{"formula": "reconstructed clean β-Si3N4(0001) surface after adsorption of 0.7 HF molecules per nm²", "case": "surface unit cell of 1.50 nm²", "xc": "r²SCAN+rVV10", "mean Bader charge of added F bonded to 1 Si [e]": -0.87, "d_F-Si (avg.), added F bound to 1 Si [Å]": 1.583}
{"formula": "a-InGaZnO4 at a low density of 5.24 g/cm³", "case": "Zn atom (bonded to 4 O; 3.95 Å from the defect) at interstitial H (charge +1; as a hydroxyl; nearest metals Zn at 2.5 Å, Zn at 2.6 Å, Ga at 3.3 Å, Zn at 3.4 Å and In at 3.4 Å)", "xc": "r²SCAN", "remark": "such values missed their lab check; a learned potential made the glass; includes a lasting rearrangement of the glass", "⁶⁷Zn NQCC (C_Q) [MHz]": -22.2, "electric-field-gradient (EFG) asymmetry η": 0.28}
{"formula": "antipolar orthorhombic (Pbca) Hf0.5Zr0.5O2 with Mg on 3.12% of the cation sites and W on 3.12% of the cation sites", "case": "stress-free, one quasi-random Hf15Zr15MgWO64 cell", "xc": "LDA", "remark": "not checked against measurements", "pseudocubic short-axis length [Å]": 4.960, "second-longest pseudocubic lattice parameter [Å]": 5.011, "longest pseudocubic lattice parameter [Å]": 5.182}
{"formula": "reaction Ti(CH3)Cp2* → Ti(CH3)(Cp)* + (Cp)* on Si/Ti-terminated C54-TiSi2(131) (axes a < b < c)", "xc": "r²SCAN+rVV10//rev-vdW-DF2", "remark": "the same calculation in rev-vdW-DF2 missed its lab check; an adsorbate's ring lies on the surface, and has nearly left its metal", "Ea from the adsorbed reactant [eV]": 0.14}
{"formula": "reaction Ni(Me-amd)2(g) + H2(g) → Ni(s) + 4 HCN(g) + 4 CH4(g)", "case": "Me-amd: N,N'-dimethylacetamidinate", "xc": "optB88-vdW//rev-vdW-DF2", "remark": "this method missed its lab check, putting depositions too far uphill", "E_elec(products) − E_elec(reactants) [eV]": 2.18, "free energy of reaction, ΔGr, at 200 °C and a partial pressure of 1 bar for each gas [eV]": -2.52, "free energy of reaction, ΔGr, at 300 °C and a partial pressure of 1 bar for each gas [eV]": -3.40, "free energy of reaction, ΔGr, at 400 °C and a partial pressure of 1 bar for each gas [eV]": -4.28}
{"formula": "complexation reaction [MoO2(C6H5O2)2] + C6H6O2 ⇌ [MoO(C6H4O2)(C6H5O2)2] + H2O in aqueous medium", "case": "ligand, in any protonation state: catecholate", "xc": "r²SCAN-D4/SMD//B3LYP-D4 with no outer waters", "remark": "not checked against measurements, and ωB97M-V/SMD's mean absolute error on binding constants is 9.3 log units", "logarithm of the equilibrium constant (log_10 K) at 25 °C": 2.5}
{"formula": "complex of F with a Si dangling bond (three Si neighbors) in the vicinity of the Si(001)/HfSiO4 interface", "case": "d = 0.6 Å into Si, interface 2: lower Si(001)/HfSiO4", "xc": "r²SCAN", "remark": "one site in one model; the site was built around H, so may be tight; a lower structure may be missing; not checked against measurements", "binding energy referenced to interstitial fluorine 8.0 Å inside the silicon (positive when bound, Fermi level at the silicon valence band edge) [eV]": 2.64, "energy required to move the bound F to an interstitial site 8.0 Å into the Si when the Fermi level lies at mid-gap of Si [eV]": 3.02, "energy gained on trapping F from an interstitial site 8.0 Å deep in the Si with EF at the bottom of the Si conduction band [eV]": 2.90}
{"formula": "surface reaction HCOOH* → HCO* + OH* on Mo(321) precovered with 2.4 (Cp)/nm²", "case": "1.67 nm² surface supercell", "xc": "harmonic transition-state theory on rev-vdW-DF2", "remark": "this method missed its lab check on clean surfaces' barriers; the layer has a lower arrangement that the search missed", "200 °C forward rate constant, log10(k/s⁻¹)": 12.0, "300 °C forward rate constant, log10(k/s⁻¹)": 12.2, "400 °C forward rate constant, log10(k/s⁻¹)": 12.4}
{"formula": "WSi2", "sg": "I4/mmm", "case": "Pd migration by the vacancy mechanism, on W's site, paired with a vacancy of W", "xc": "r²SCAN", "remark": "not checked against measurements; may not be converged with the cell's size", "binding energy of the solute–vacancy pair (positive values mean binding) [eV]": 0.33}
{"formula": "BP on WSSe in AbA Ca stacking, WSSe ordered Se-W-S from the bottom", "case": "site order bottom to top, uppercase = anion, coherently strained layers", "xc": "optB86b-vdW", "remark": "not checked against measurements; sensitive to the choice of valence shells", "energy relative to AbA Bc stacking [meV per unit cell]": 39.28, "perpendicular distance between facing atomic planes of neighbouring layers [Å]": 3.540}
{"formula": "2H-MoS2", "case": "(H_i + V_Mo) complex, 2H polytype, at the measured lattice, charge -3, atom: S with 1 H at 1.36 Å and 2 Mo at 2.43 Å, 1.4 Å from the defect", "xc": "HSE06 ΔSCF on r²SCAN geometries", "remark": "such values missed their lab check, which had only other elements; an unsure alignment", "S 2p binding energy shift with respect to the pristine bulk [eV]": -0.53}
{"formula": "F adatom on the Si-terminated ZrSi2(021) surface", "case": "b > a > c, F at 1.6 atoms nm⁻², global-minimum site", "xc": "rev-vdW-DF2", "maximum host-atom displacement [Å]": 0.27, "energy penalty for host lattice deformation [eV]": 0.14}